Simulation summary

## hP12-WB2 (space group P6_3/mmc, hexagonal)
LDA results
DOS within ~0.4 eV of EF: 0.266 states/eV per atom

## Cr3GaC2 (space group P63/mmc), +0.5% uniaxial strain along [11-20]
r2SCAN results
DOS within ~0.4 eV of EF: 0.614 states/eV per atom
spin polarisation near the Fermi level: 45.44 %
largest atomic spin magnetic moment: 1.944 Bohr magnetons

## orthorhombic Ni2In (space group Pnma, orthorhombic)
r2SCAN results
DOS within ~0.4 eV of EF: 0.739 states/eV per atom

## monoclinic Hf2Ta6SiGe3 (space group C2, monoclinic)
OFR2 results
DOS within ~0.4 eV of EF: 0.556 states/eV per atom